Calculated properties

- underdense amorphous InGaZnO4 of density 5.24 g/cm³, In atom (bonded to 4 O; 2.48 Å from the defect) at interstitial H (charge +1; as a hydroxyl; nearest metals Zn at 2.4 Å, In at 2.5 Å, In at 2.7 Å, In at 2.7 Å and Zn at 3.6 Å): HSE06 on r2SCAN geometries (remark: such values missed their lab check, which had only other elements; a learned potential made the glass) ¹¹⁵In C_Q 303 MHz
- non-crystalline In–Ga–Zn oxide with [In]:[Ga]:[Zn] = 2:1:1, In atom (neighbours O at 2.12, 2.14, 2.15, 2.19 and 2.35 Å; H at 1.75 Å; nearest metal Ga at 2.97 Å; 1.75 Å from the defect) at interstitial H (charge -1; as H on metal; nearest metals In at 1.8 Å, In at 1.9 Å, Ga at 2.8 Å, In at 3.4 Å and Ga at 3.5 Å): r2SCAN (remark: such values missed their lab check, which had only other elements; a learned potential made the glass; usually not the lowest form at this charge) ¹¹⁵In C_Q -218 MHz, ηQ 0.32
- a-In2O3, In atom (bonded to 6 O; 2.66 Å from the defect) at an O vacancy (charge +2; the missing O was bonded to 4 In; nearest metals In at 2.0 Å, In at 2.4 Å, In at 2.5 Å, In at 2.7 Å and In at 3.2 Å): r2SCAN (remark: such values missed their lab check, which had only other elements; a learned potential made the glass; includes a lasting rearrangement of the glass; the sign means little, as η is near 1) ¹¹⁵In C_Q -153 MHz, ηQ 0.99
- non-crystalline In–Ga–Zn oxide with [In]:[Ga]:[Zn] = 4:2:3, In atom (bonded to 6 O at 2.10 to 2.29 Å), defect-free, quenched sample 5: LAK on r2SCAN geometries (remark: such values missed their lab check, which had only other elements; a learned potential made the glass) ¹¹⁵In C_Q -156 MHz
- non-crystalline In–Ga–Zn oxide with [In]:[Ga]:[Zn] = 4:1:1, In atom (bonded to 5 O and 1 H; to 6 O without the defect; 1.81 Å from the defect) at interstitial H (charge -1; as H on metal; nearest metals Zn at 1.8 Å, In at 1.8 Å, In at 2.8 Å, Ga at 2.9 Å and In at 3.0 Å): HSE06 on r2SCAN geometries (remark: such values missed their lab check, which had only other elements; a learned potential made the glass; usually not the lowest form at this charge) ¹¹⁵In C_Q 247 MHz
- In-Ga-O in the amorphous phase (In:Ga at. ratio 2:1), In atom (bonded to 5 O at 2.06 to 2.22 Å), defect-free, quenched sample 2: r2SCAN with semicore states (remark: such values missed their lab check, which had only other elements; a learned potential made the glass) ¹¹⁵In C_Q 212 MHz
- non-crystalline In–Ga–Zn oxide with [In]:[Ga]:[Zn] = 3:1:2, In atom (bonded to 5 O at 2.04 to 2.25 Å), defect-free, quenched sample 4: r2SCAN (remark: such values missed their lab check, which had only other elements; a learned potential made the glass) ¹¹⁵In C_Q 198 MHz, ηQ 0.78
- non-crystalline In–Ga–Zn oxide with [In]:[Ga]:[Zn] = 3:2:1, In atom (bonded to 5 O at 2.09 to 2.27 Å), defect-free, quenched sample 1: HSE06 on r2SCAN geometries (remark: such values missed their lab check, which had only other elements; a learned potential made the glass) ¹¹⁵In C_Q 285 MHz
- non-crystalline In–Ga–Zn oxide with [In]:[Ga]:[Zn] = 5:1:6, In atom (bonded to 6 O at 2.14 to 2.33 Å), defect-free, quenched sample 2: HSE06 on r2SCAN geometries (remark: such values missed their lab check, which had only other elements; a learned potential made the glass; the sign means little, as η is near 1) ¹¹⁵In C_Q -169 MHz
- non-crystalline In–Ga–Zn oxide with [In]:[Ga]:[Zn] = 2:2:1, In atom (bonded to 5 O at 2.02 to 2.20 Å), defect-free, quenched sample 6: r2SCAN with semicore states (remark: such values missed their lab check, which had only other elements; a learned potential made the glass) ¹¹⁵In C_Q 144 MHz
- non-crystalline In–Ga–Zn oxide with [In]:[Ga]:[Zn] = 5:1:3, In atom (bonded to 6 O at 2.12 to 2.34 Å), defect-free, quenched sample 1: r2SCAN with semicore states (remark: such values missed their lab check, which had only other elements; a learned potential made the glass) ¹¹⁵In C_Q -100 MHz
- In-Ga-O in the amorphous phase (In:Ga at. ratio 3:1), In atom (bonded to 5 O; 2.05 Å from the defect) at an O vacancy (charge 0; the missing O was bonded to 4 In; nearest metals In at 1.9 Å, In at 2.1 Å, In at 2.3 Å, In at 3.0 Å and Ga at 3.2 Å): LAK on r2SCAN geometries (remark: such values missed their lab check, which had only other elements; a learned potential made the glass; it may ionize in a larger cell) ¹¹⁵In C_Q 103 MHz
- amorphous In-Zn oxide (In:Zn = 1:1), In atom (bonded to 5 O at 2.08 to 2.22 Å), defect-free, quenched sample 4: HSE06 on r2SCAN geometries (remark: such values missed their lab check, which had only other elements; a learned potential made the glass) ¹¹⁵In C_Q 378 MHz
- non-crystalline In–Ga–Zn oxide with [In]:[Ga]:[Zn] = 3:1:1, In atom (bonded to 5 O at 2.07 to 2.15 Å), defect-free, quenched sample 4: HSE06 on r2SCAN geometries (remark: such values missed their lab check, which had only other elements; a learned potential made the glass) ¹¹⁵In C_Q 202 MHz
- non-crystalline In–Ga–Zn oxide with [In]:[Ga]:[Zn] = 2:3:1, In atom (bonded to 5 O; to 6 O without the defect; 2.50 Å from the defect) at an O vacancy holding two H (charge +2; as one H on metal and a hydroxyl; the missing O was bonded to 2 In, 1 Ga and 1 Zn; nearest metals Ga at 1.8 Å, In at 2.2 Å, Zn at 2.5 Å, In at 2.5 Å and In at 3.6 Å): HSE06 on r2SCAN geometries (remark: such values missed their lab check, which had only other elements; a learned potential made the glass) ¹¹⁵In C_Q 225 MHz
- non-crystalline In–Ga–Zn oxide with [In]:[Ga]:[Zn] = 1:1:4, In atom (bonded to 5 O; 3.69 Å from the defect) at an O vacancy holding two H (charge 0; as two H on metals; the missing O was bonded to 2 Ga and 1 Zn; nearest metals Zn at 1.9 Å, Ga at 1.9 Å, Ga at 2.1 Å, Ga at 3.0 Å and Ga at 3.1 Å): r2SCAN (remark: such values missed their lab check, which had only other elements; a learned potential made the glass; includes a lasting rearrangement of the glass) ¹¹⁵In C_Q -201 MHz, ηQ 0.85
- In-Ga-O in the amorphous phase (In:Ga at. ratio 1:5), In atom (bonded to 6 O; 3.35 Å from the defect) at an O vacancy (charge 0; the missing O was bonded to 2 In and 2 Ga; nearest metals In at 2.0 Å, In at 2.0 Å, Ga at 2.1 Å, Ga at 2.5 Å and Ga at 3.1 Å): r2SCAN (remark: such values missed their lab check, which had only other elements; a learned potential made the glass) ¹¹⁵In C_Q -417 MHz, ηQ 0.24